PtPd3SiGe3 in Pm was studied in DFT (PBE), where its average of the 10 shortest interatomic distances from the Pd site equals 2.745 Å.
Within DFT (PBEsol), GePdPtSi in Pm is found to have an average of the 10 shortest interatomic distances from the Pd site of 2.692 Å.